DFT results

| Compound | Symmetry | Case | Theory | Result |
|---|---|---|---|---|
| CsNaMg2Sb2 | P-3m1 | - | PBEsol | lowest optical-branch frequency at the BZ center (negative for an imaginary mode) 47.94 1/cm |
| CaHgCl<sub>2</sub> | No. 166 | under +2.25% shear between [0001] and [11-20] | r2SCAN | lowest optical-branch frequency at the BZ center (negative for an imaginary mode) 15.26 1/cm; average high-frequency dielectric constant 3.106; direction-averaged n(0) 1.762 |
| Pb<sub>6</sub>S<sub>5</sub>Se | No. 12 | - | r2SCAN | lowest optical-branch frequency at the BZ center (negative for an imaginary mode) 24.00 1/cm |
| ordered HgSe<sub>0.8</sub>Te<sub>0.2</sub> | No. 160 | - | SevenNet-0 (machine-learned potential) | lowest optical-branch frequency at the BZ center (negative for an imaginary mode) 13.85 1/cm |
| SrCa3S4 | P4/mmm | - | PBEsol | lowest optical-branch frequency at the BZ center (negative for an imaginary mode) 73.16 1/cm; average high-frequency dielectric constant 5.113; direction-averaged n(0) 2.261; optical anisotropy Δn (n<sub>e</sub> − n<sub>o</sub>) 0.002 |
| c-boron nitride | - | +2.4% uniaxial strain parallel to [001] | HSE06 | lowest optical-branch frequency at the BZ center (negative for an imaginary mode) 1048 1/cm |
| CoAgCu3 | R3m | - | EAM (force field) | lowest optical-branch frequency at the BZ center (negative for an imaginary mode) 48.30 1/cm |
| BaSrPtI | P21/m | - | HSEsol | lowest optical-branch frequency at the BZ center (negative for an imaginary mode) 44.91 1/cm |
| ordered ZnS<sub>0.2</sub>Se<sub>0.8</sub> | No. 82 | - | Stillinger-Weber (force field) | lowest optical-branch frequency at the BZ center (negative for an imaginary mode) 105.2 1/cm |
| CaFI | No. 129 | - | PET-MAD-S 1.6 (machine-learned potential) | lowest optical-branch frequency at the BZ center (negative for an imaginary mode) 55.10 1/cm |
| NiAs-type SnCu | No. 194 | +2.4% equibiaxial strain in (10-10) | PBEsol | lowest optical-branch frequency at the BZ center (negative for an imaginary mode) 108.3 1/cm |
| SrSnF6 | R-3 | - | SG4 | lowest optical-branch frequency at the BZ center (negative for an imaginary mode) 22.91 1/cm |